Computed values

At the rev-vdW-DF2 level, Si3H8* dissociation into SiH3SiHSiH3* and H* on the Si-terminated (112) surface of tetragonal MoSi2 with 8.1 preadsorbed Cl atoms per nm² (cell cross-section 1.24 nm^2) (remark: this method missed its lab check on clean surfaces' barriers; the surface itself rearranges; the layer has a lower arrangement that the search missed; the layer rearranges into a higher form than its reference, and a lower one may exist; may include a further rebuilding of the surface) shows a barrier height from the adsorbed reactant to the transition state of 1.88 eV.

According to r²SCAN, Pd at the Sn position (PdSn) in rutile SnO2 (lowest formation energy configuration for each q) (remark: not checked against measurements) has a relaxation volume at charge -1, Fermi level at the top of the valence band of 0.4 Å³ and a relaxation volume for q = -1, EF at the CBM of -8.2 Å³.

According to r²SCAN+rVV10, the reaction Ge-Ge + H2O → Ge-OH + H-Ge of one molecule with one Ge-Ge bond in amorphous GeSe (at one 2.65 Å bond picked for a low transition state, with the attacked Ge bonded to 2 Se and 2 Ge, and the leaving Ge to 2 Se and 2 Ge at angles of 99°, 108° and 140° to the bond) (remark: a learned potential made the glass) has a zero-point vibrational energy correction for the pre-reactive complex with respect to the separated molecule and glass of 0.06 eV and a zero-point energy correction to the reaction energy (relative to the free gas and the empty glass) of -0.04 eV.

At the DD-r²SCAN level, Si at the Zr position adjacent to Ge at the Zr position (SiZr–GeZr) in monoclinic ZrO2 [No. 14] (lowest formation energy configuration for each q) (remark: not checked against measurements) shows a lowest eigenvalue of the elastic dipole tensor in charge state 0 (positive for lattice expansion) of -20.1 eV, a second-largest principal component of the elastic dipole tensor for charge state 0 (positive if the defect expands the lattice) of -5.4 eV and a largest eigenvalue of the defect force-dipole tensor at charge 0 (positive when the defect expands the lattice) of 3.1 eV.

At the rev-vdW-DF2 level, AlH(CH3)2* ⟶ AlH(CH3)* + CH3* on Al/Sc-terminated Al3Sc(111) with a N(CH3)2 areal density of 4.3 per nm² (cell cross-section 1.16 nm^2) (remark: the barrier may be far too high, as the path may not begin at the reactant's lowest pose; the surface itself rearranges) shows an aluminum-carbon distance in the activated complex (bond being broken) of 2.32 Å, a magnitude of the imaginary frequency at the transition state in the rigid-slab approximation of 156 cm-1, a net adsorbate charge at the transition state from Bader analysis of -0.80 e and a ZPE correction to Ea,fwd of -0.03 eV.

At the LAK on r²SCAN geometries level, a Ga atom (bonded to 4 O and 1 H; to 5 O without the defect; 1.90 Å from the defect) at an O vacancy holding two H (charge +2; as one H on metal and a hydroxyl; the missing O was bonded to 2 Ga and 1 Zn; nearest metals Ga at 1.8 Å, Ga at 1.9 Å, Zn at 2.6 Å, Ga at 2.9 Å and Ga at 3.7 Å) in amorphous In-Ga-Zn oxide (In:Ga:Zn = 1:4:1) (remark: such values missed their lab check; a learned potential made the glass) shows a C_Q (e²qQ/h) of ⁷¹Ga of 24.6 MHz.

According to optB88-vdW//rev-vdW-DF2, the reaction CO* → C* + O* on Mo(110) precovered with 6.2 Br per nm² (1.12 nm² cell) (remark: not checked against measurements) has a reaction energy relative to isolated adsorbed species, without coadsorbate interactions of -1.40 eV.

According to r²SCAN, an O atom (bonded to 3 Ga at 1.89 to 1.92 Å) in amorphous In-Ga oxide (In:Ga = 1:1) (defect-free, quenched sample 7) (remark: such values missed their lab check; a learned potential made the glass) has an oxygen-17 quadrupolar coupling C_Q of 6.31 MHz and a quadrupolar asymmetry parameter ηQ of 0.22.

At the LAK on r²SCAN geometries level, a Zn atom (bonded to 5 O; to 4 O without the defect; 3.85 Å from the defect) at an O vacancy (charge +2; the missing O was bonded to 2 Ga and 2 Zn; nearest metals Ga at 1.7 Å, Zn at 2.1 Å, Ga at 2.5 Å, Zn at 2.7 Å and Ga at 3.1 Å) in amorphous InGaZnO4 of low density (4.75 g/cm³) (remark: such values missed their lab check; a learned potential made the glass; includes a lasting rearrangement of the glass; the sign means little, as η is near 1) shows a ⁶⁷Zn NMR quadrupolar coupling parameter C_Q of -18.8 MHz.

According to HSE, B at the C position adjacent to Al at the Si position (BC–AlSi) in 4H-SiC (4H polytype, charge +1, spin 1/2, on the hexagonal site of Si and the quasi-cubic site of C, about Cs symmetry, nucleus: Si with 3 C at 1.87 to 1.90 Å and 1 B at 1.93 Å, 1.93 Å from the atom with the most spin) (remark: this charge is never the stable one; probably depends on the cell's size) has a Voronoi spin population of the atom of 0.000 electrons, a s contribution to the site's PAW-sphere spin magnetisation of -0.001 electrons, a p contribution to the site's PAW-sphere spin magnetisation of -0.003 electrons and a d-orbital spin population in the atom's PAW sphere of 0.004 electrons.

At the HSE06 ΔSCF level, a C atom (bonded to 3 Si at 1.77 to 1.79 Å; 2.2 Å from the defect's centre; 0.7 Å into the 4H-SiC from the interface) at a Si vacancy with added 2 H (charge -2; 2.2 Å into the 4H-SiC from the interface) in a stack of heterostructure of SiO2 on 4H-SiC with (11-20) substrate orientation (remark: atoms' shifts narrowly missed their lab check; one small model of the interface) shows a C 1s CLS vs. the same atom with the defect absent of -2.78 eV.

At the ωB97X-D3(BJ) level, the metathesis reaction IrH2F4 + SiH4 → IrH3F3 + SiH3F in the gas phase (remark: a species has a lower, rearranged form; a species is a high-lying quartet, not what would really form) shows a ΔS of reaction at 1 bar and 298 K of 22.5 J/(mol K) and a zero-point vibrational energy contribution to the heat of reaction of 3.7 kJ mol⁻¹.

According to r²SCAN+rVV10, Cl2 on the unpassivated (111) face of bixbyite-phase In2O3 (coverage 0.56 per nm², reacted: split into Cl (on O) and Cl (on In), 1 Cl-Cl bond opened) (remark: not checked against measurements; other products may be lower) has a reactive adsorption energy relative to the gas-phase molecule (negative = exothermic) of -2.07 eV.

According to r²SCAN, magnesium interfacial diffusion at the coincidence-lattice interface of Rh(111) against O-terminated SiO2 α-quartz (0001) (13:4 heterointerface supercell, azimuthal angle 13.9°, misfit strain of -1.5% and -1.5% accommodated in SiO2) (remark: this method missed its lab check; an idealized interface; a lower state lies just beyond the searched zone) has an energy difference between substitutional Mg and the most stable state of Mg there of 0.00 eV.

According to HSE06 ΔSCF on r²SCAN geometries, the P vacancy (VP) in GaP (charge +3, atom: P with 4 Ga at 2.29 to 2.41 Å, 3.9 Å from the defect) (remark: such values missed their lab check, which had only other elements; one k-point can split like atoms by about 0.3 eV) has a ΔEB(P 2p) relative to the perfect crystal of 0.97 eV.

At the HSE level, Y at the Al position adjacent to Hf at the Al position (YAl–HfAl) in α-Al2O3 (charge 0, spin 1/2, about C3 symmetry, nucleus: Hf with 6 O at 2.04 to 2.14 Å, part of the defect and with the most spin) (remark: hardly checked against measurements for such a metal; the orbital term is left out, and may be large; the isotropic part lacks core polarization) shows an A_iso(¹⁷⁷Hf) of 33.2 MHz and a ¹⁷⁷Hf anisotropic hyperfine parameter b (A∥ = a + 2b) of 8.21 MHz.

According to PBE0-D3(BJ)//ωB97X-D3(BJ), the gas-phase dissociation NbHEt4 → NbEt4 + H (remark: not checked against measurements) has a bond dissociation energy (BDE) at 0 K of 2.24 eV.

At the optB88-vdW//rev-vdW-DF2 level, SiH2I2 adsorbed on Ni/Si-terminated NiSi(111) precovered with 1.7 CH2CHCH2 per nm² (1.16 nm² cell) (remark: the same calculation in rev-vdW-DF2 missed its lab check on clean surfaces; an adsorbed state may be short-lived; it may split as it lands; it binds differently on the clean surface) shows a shift in adsorption energy vs. the clean surface (positive if weaker) of 0.01 eV.

At the RPBE//r²SCAN+rVV10 level, the reaction MeOH → OMe* + H* (dissociative adsorption) on clean TiN(100) (periodic surface cell, 1.16 nm²) (remark: not checked against measurements; its electronic state is in doubt) shows an E_ads before reaction (negative = bound) of -0.13 eV, an E(product) − E(separated reactants) of 0.00 eV and a reaction energy for the lowest-energy site found, from separated reactants to product of -0.41 eV.

According to r²SCAN, an extra W atom in amorphous GeS2 (charge +2, mean over cells' lowest sites) (remark: a learned potential made the glass; the guest binds to a flaw of the glass in some cells) has a QTAIM charge of W of 1.81 e and a N↑ − N↓ of 0.0 Bohr magnetons.

At the r²SCAN+rVV10 with HSE06 band edges level, As in an interstitial position (As_i) in ordered Mg0.5Zn0.5Se [No. 115] (ordered alloy) (remark: a lower state may be missing; the guest may have taken a host atom's site) shows a highest stable charge state of 3 e.

At the ωB97M-V/SMD//B3LYP-D4 level, the aqueous cleavage of the Si-O bond of Si-OH at a corner of the cage Si4O6, whose other corners bear H (a cluster model of SiO2) by HF2⁻ (extra explicit waters: 3, etchant: 1 M, mechanism: associative, path: alternative to the lowest found) (remark: this method missed its lab check) shows a ΔG‡(25 °C, largest rise from reactants or any earlier minimum) of 33.3 kJ mol⁻¹.

At the DD-PBE0 on r²SCAN geometries level, the Ni interstitial defect in hydrogenated amorphous silicon nitride with excess Si (SiN:H, 13 at.% H) (q = +1, EF = Eg/2 above the VBM, average of the lowest-energy sites of all cells) (remark: not checked against measurements; the glass is a bond-switching model; the glass settled further in some cells) shows a solution energy relative to a free Ni atom of -2.22 eV.

According to PBEsol on rescaled r²SCAN geometries, a free-standing (100) slab, 0.88 nm thick, of TaN [No. 225] (4-layer slab) (remark: this method missed its lab check on elements' work functions) has an electron work function of 3.15 eV.